DFT results

Crystal; Symmetry; Theory; net magnetization [μB/atom]
CoNiB; Ima2; BLYP; 0.25